DFT results

InGaAsBi(11-20) slab (space group R3m), 11.0-Å-thick slab
functional: DFT (PBE)
CBM depth below vacuum: 3.85 eV

AgTlSe(010) slab (space group Pnma), 4.6-Å-thick slab
functional: PBE0@PBE
CBM depth below vacuum: 2.52 eV

cubic silver oxide(111) slab, 8.1-Å-thick slab
functional: r2SCAN meta-GGA
CBM depth below vacuum: 4.37 eV

barium diselenide(010) slab (space group C2/c), 9.6-Å-thick slab
functional: r2SCAN+D3(BJ)
CBM depth below vacuum: 3.25 eV

Sn2S3Se (space group Cm), atomically thin sheet, 3-layer stack
functional: PBE+D3(BJ)
remark: doubtful
CBM depth below vacuum: 5.12 eV

monoclinic InGaO3(100) slab, 6.3-Å-thick slab
functional: DFT (PBEsol)
CBM depth below vacuum: 4.82 eV

Mg5S3Se2(010) slab (space group Cm), 4.1-Å-thick slab
functional: HSE06 hybrid DFT
CBM depth below vacuum: 2.93 eV

Sb4Te5S, sheet
functional: PBE0@PBE
CBM depth below vacuum: 3.72 eV

In3Se2S (space group Cm), sheet, 1 layer
functional: PBE+D3(BJ)
CBM depth below vacuum: 4.40 eV

alpha-quartz GeO2 (space group P3121), (0001) surface, 17.1 Å film
functional: r2SCAN+SOC
CBM depth below vacuum: 4.89 eV

zinc-blende indium antimonide(110) slab, 7.0-Å-thick slab
functional: r2SCAN meta-GGA
CBM depth below vacuum: 4.36 eV
measured: electron affinity = 4.59 eV (single crystal, (110) face, photoelectric threshold minus gap)

PbSnSeTe (space group R3m), (11-20) surface, 6.6 Å film
functional: DFT (PBEsol)
CBM depth below vacuum: 4.10 eV

chalcopyrite InGaP2(110) slab (space group I-42d), 6.0-Å-thick slab
functional: DFT (PBEsol)
CBM depth below vacuum: 4.79 eV

InAlN2(010) slab (space group Pmc21), 11.6-Å-thick slab
functional: DFT (PBE)
CBM depth below vacuum: 4.19 eV

B3 zinc oxide(110) slab, 6.4-Å-thick slab
functional: PBEsol+D3
CBM depth below vacuum: 4.30 eV
measured: ZnO (P63mc): electron affinity = 4.35 eV (approximate)

GaAlP2(11-20) slab (space group P3m1), 9.6-Å-thick slab
functional: HSE06@PBE
CBM depth below vacuum: 3.70 eV